HSE03 predicts that Sr10N4SeS3 [P1, triclinic] ((010) biaxial strain, ε = -2%) has a calculated electronic band gap of 1.47 eV.